Simulation summary

Calculations on Cu4HfTe4 [I-42m] with r2SCAN+rVV10 yield a calculated least direct gap of 1.61 eV.
With HSE06 hybrid DFT, we obtain for La3AlS6 [Cmc2_1] a calculated least direct gap of 3.10 eV, a calculated band gap with spin-orbit coupling of 3.09 eV, a density of 4.05 g/cm³ and an energy above competing phases of -3 meV/atom.
Calculations on Ga(NH2)F2 [Cc] with HSE06 hybrid DFT yield a calculated least direct gap of 6.16 eV and a calculated band gap with spin-orbit coupling of 6.16 eV.
With HSE06 hybrid DFT, we obtain for Na2NbF6 [P-31m] a calculated least direct gap of 2.38 eV.